Computed values

An ordered monolayer of the sulfonic acid C10H5F17O3S (R-SO3H → RSO3* + H*, R = 1H,1H,2H,2H-perfluorodecyl, H* on a surface anion) on bare β-Ga2O3(010) (1.46 molecules per nm², 1 per cell) was studied in rev-vdW-DF2 (remark: not checked against measurements; the uncoated surface has a lower, rebuilt form), where its per-molecule reaction energy ΔEr (from the uncoated surface and gaseous reactant, ΔEr < 0 favorable) equals -3.99 eV and its areal reaction energy ΔE/A (uncoated surface and gas as reference, ΔE < 0 favorable) equals -5.8 eV/nm².
Within ωB97M-V/C-PCM//B3LYP-D4, the aqueous cleavage of the Si-N bond of Si(SiH3)(NH2)2-NHSiH3 (a cluster model of silicon-rich nitride) by HF with H3O⁺ (3 additional explicit solvent waters, etchant standard state 1 mol/L, etchant pieces together from the start, second alternative route, associative) (remark: this method missed its lab check; rough, as a constrained structure stands in for a saddle; ωB97M-V's Si-N barriers are far below those from measured etch rates) is found to have a ΔG‡(25 °C, largest rise from reactants or any earlier minimum) of 51.1 kJ mol⁻¹.
Within r2SCAN+rVV10//rev-vdW-DF2, the reaction Mo(CH2CHCH2)Cp(CO)2* → Mo(CH2CHCH2)Cp(CO)* + CO* on Mo(110) precovered with 4.6 O per nm² (periodic surface cell of 1.75 square nanometres) (remark: the same calculation in rev-vdW-DF2 missed its lab check on clean surfaces' barriers) is found to have an ETS − EIS, with the adsorbed reactant as initial state of 0.46 eV.
Within r2SCAN+rVV10, polar orthorhombic (Pca21) HfO2 with La on 6.25% of the cation sites and compensating vacancies on 1.56% of the O sites (clamped to the polar phase's (001) plane at -2% biaxial strain, in its own lowest orientation, one quasi-random Hf30La2O63 cell) (remark: not checked against measurements) is found to have a short lattice constant of the pseudocubic cell of 4.943 Å, a median of the three pseudocubic lattice parameters of 5.158 Å and a longest pseudocubic lattice parameter of 5.284 Å.
The band of the antisymmetric Al-F stretch of F bonded to two Al (one mode per cell) on amorphous Al2O3 surface with 7.2 fluorine atoms per square nanometer (slab model with a cell area of 1.1 nm²) was studied in GGA-PBEsol (remark: such values missed their lab check in r2SCAN+rVV10; one small patch, and a learned potential made the glass; less sure, as it couples to atoms that were held), where its ν̃_harm equals 561 cm^-1.
Within HSE06-D3//r2SCAN+rVV10, SiMe3Cl adsorbed on GaN(0001), with three F for every four top Ga atoms (coverage 0.95 per nm², reacted: split into SiC3H9 (on F) and Cl (on Ga), 1 Si-Cl bond opened) (remark: not checked against measurements; the slab has an unscreened polarization field; other products may be lower) is found to have an adsorption energy of the reacted state relative to the gas-phase molecule (negative if exothermic) of -2.15 eV.
Within RPBE//rev-vdW-DF2, the splitting of adsorbed Al(N(CH3)2)Cl2 into surface-bound Al(N(CH3)2)Cl and one chlorine adatom on the Al/Ru-terminated (110) face of RuAl is found to have an ETS − EIS, with the adsorbed reactant as initial state of 0.07 eV and a transition-state energy relative to the gas-phase reactant of -1.02 eV.
Within HSE06+D3(BJ)//r2SCAN+rVV10, Zn/1T-ZrS2 monolayer (single adatom) (remark: the same calculation in r2SCAN+rVV10 missed its lab check on metal adatoms; the program warned about an electronic state; may depend on the cell and k-mesh) is found to have an adsorption energy relative to the free atom (negative = bound) of -0.088 eV.
Within HSE06 on r2SCAN+rVV10 geometries, La/F co-doped o-Hf0.5Zr0.5O2 (nonpolar Pbcn, La on 3.12% of cation sites, F on 1.56% of anion sites) (zero external stress, random alloy modelled by one Zr16Hf15LaO63F SQS) (remark: not checked against measurements) is found to have an energy relative to the polar o-phase (Pca2_1) of 16.4 meV per formula unit.
the W_Hf defect near the amorphous HfO2/1L WSe2 interface (within a-HfO2, 3.4 Å beyond interface 1, first shell of 6 O) was studied in HSE06+D3(BJ) (remark: one site in one model; this method missed its lab check), where its defect level (+2/+1) above the valence band edge of monolayer WSe2 equals 0.59 eV, its depth of the (+2/+1) trap level below the conduction band edge of monolayer WSe2 equals 1.16 eV, its E(+2/+1) − EV, with EV of amorphous HfO2 equals 2.94 eV, its trap level (+2/+1) below EC of a-HfO2 equals 2.61 eV, its defect level (+1/0) above the valence band edge of monolayer WSe2 equals 1.26 eV and its depth of the (+1/0) trap level below the conduction band edge of monolayer WSe2 equals 0.49 eV.
Within B3LYP-D4/C-PCM, the second intermediate in the aqueous cleavage of the Si-O bond of SiF-O at a corner of the prism Si6O9, on the edge between its two triangles, whose other corners bear H (a cluster model of SiO2) by HF2⁻ (3 further explicit waters, etchant at 1 mol/L, associative path; at this point: adduct) is found to have a Si-O bond distance (bond to the leaving group) of 1.765 Å.
a 3-atom Fe cluster on monolayer 1T-HfS2 (lowest form found, unreacted with the surface) was studied in r2SCAN+rVV10 (remark: this method missed its lab check; a much lower form may have been missed; the heaped form may be barely stable, or a saddle), where its energy gain per atom on clustering of isolated adatoms (positive if clustering is favourable) equals -0.39 eV, its E_form per atom (vs. bulk metal) equals 1.66 eV and its binding energy per atom relative to free atoms (positive = bound) equals 3.23 eV.
A pair made of an oxygen interstitial defect and a titanium vacancy defect in orthorhombic Al2Ti intermetallic [Cmmm, orthorhombic] (with lattice parameters ordered a < b) was studied in PBEsol + defect scattering theory (remark: not checked against measurements), where its average residual resistivity per at.% over crystal directions, dilute limit equals 57.6 μΩ cm per at.%.
The etch step *GaBr2 + Br2(g) → *GaBr2-Br + Br (on 1 P), where Br is shared with Ga (Br2 splitting its Br-Br bond; once the site has reacted with 2 Br2) on bare GaP(110) slab (lateral cell size: 1.25 nm²) was studied in rev-vdW-DF2//r2SCAN+rVV10 (remark: not checked against measurements; a barrierless path may exist; a higher saddle may lie on the way; a lower path may exist; the molecule first splits at other atoms; the saddle covers only a later part of the step; the saddle covers only part of the step), where its reverse barrier equals 0.04 eV.
Within r2SCAN on HSE06 geometries, a pair made of lithium replacing zinc and a zinc-on-gallium antisite defect in monoclinic IGZO [P2/m, monoclinic] (Ga and Zn ordered in rows, charge -1, spin 1/2, about C1 symmetry, nucleus: In with 6 O at 2.14 to 2.25 Å, 3.11 Å from the atom with the most spin) (remark: the isotropic part lacks core polarization) is found to have a ¹¹⁵In isotropic hyperfine constant of -20.2 MHz and an anisotropic ¹¹⁵In hyperfine interaction constant b (A∥ = a + 2b) of -0.47 MHz.
Within HSE06-D3(BJ)//r2SCAN+rVV10 with a ωB97M-V cluster correction, the etch step (*NH)2(*O)SiF + HF(g) + NH3(g) → (*NH)2SiF2 + *OH + NH3(g) (HF breaking the Si-O back bond, with NH3 as the proton's relay; NH in place of two of the site's O neighbours) on α-cristobalite SiO2(101) with 4.9 single silanols per nm² (1.63 nm² cell) (remark: r2SCAN+rVV10 missed its lab check on barriers; a higher saddle may lie on the way; a proton is already shared or passed in the adsorbed state; the products lie above the transition state; the saddle covers only a later part of the step) is found to have an energy barrier from the adsorbed reactants to the transition state of 1.32 eV.
Within r²SCAN, polar orthorhombic (Pca21) Hf0.75Zr0.25O2 with Si on 3.12% of the cation sites (stress-free, one quasi-random Hf23Zr8SiO64 cell, lowest unconstrained path found for polarization reversal in 32 formula units) (remark: not checked against measurements) is found to have a barrier height for polarization switching of 18.8 meV per formula unit.
SiH3N(C(CH3)(NCH(CH3)2))(CH(CH3)2) adsorbed on Ni/Si-terminated NiSi(010) (axes b < a < c) was studied in rev-vdW-DF2 (remark: this method missed its lab check; a lower, chelated state may have been missed), where its adsorption energy E_ads (negative = bound) equals -2.29 eV and its E_f (vs. CH4(g), NH3(g), SiH4(g), H2(g)) equals 4.18 eV.
interstitial hydrogen in amorphous indium gallium zinc oxide (In:Ga:Zn = 2:3:1) (sample #8, 174 atoms) was studied in HISS + transition-state theory with r2SCAN prefactors (remark: a learned potential made the glass; the activation energy is too high, to judge by measurements), where its log10 D (cm²/s) at 100 °C, EF at the CBM, with trapping in charge state -1 equals -20.6.
Within r2SCAN+rVV10, a gold interstitial defect in cadmoselite (cadmium selenide) is found to have a Q_Bader(Au), q = +1 of -0.08 e.
RP-phase Sr4Ti3O10 with 1 Ca_Sr per 2 f.u. (stress-free, space group P1, the ideal Ruddlesden-Popper cell's axes a ≤ b, single domain at 0 K and fixed strain) was studied in DFT-LDA (remark: the same calculation in r2SCAN+rVV10 missed its lab check; the cell is polar, so this may be a frozen ferroelectric's response), where its smallest principal value of the zero-frequency dielectric tensor equals 37.2, its second-largest principal static dielectric constant equals 125 and its largest principal static dielectric constant equals 169.
Within RPBE on rescaled PBEsol geometries, a free-standing 1.19 nm thick (0001) film of Co [P63/mmc] (6 atomic layers, with 9.6 O atoms/nm² adsorbed in an ordered layer on the top face) (remark: not checked against measurements) is found to have an adsorption energy per O atom relative to ½ O2 (negative = bound, no ZPE) of -1.97 eV.
The etch step (*Si)(*SiH)SiBr2 → the surface without it + SiBr2(g) (SiBr2 leaving; once the site has reacted with 1 HBr) on Si(110) with a monolayer of H (one on each outermost Si atom) (lateral cell size: 1.25 nm²) was studied in r2SCAN+rVV10 (remark: its k-points omit Γ, so the gap may be too wide), where its E_HOMO (slab, before reaction, vs. vacuum) equals -5.57 eV, its pre-reaction lowest unoccupied energy level of the slab with respect to vacuum equals -3.58 eV, its top of the slab's occupied states relative to vacuum at the end of the step, with any evolved gas removed equals -5.33 eV and its bottom of the slab's unoccupied states relative to vacuum at the end of the step, with any evolved gas removed equals -3.47 eV.
monoclinic (P21/c) HfO2 with N on 3.12% of the anion sites and compensating vacancies on 1.56% of the O sites (clamped to the polar phase's (111) plane at +2% biaxial strain, in its own lowest orientation, Hf32O61N2 cell) was studied in HSE06 on r2SCAN+rVV10 geometries (remark: not checked against measurements), where its relative energy with respect to the ferroelectric Pca2_1 film equals -7.1 meV per formula unit.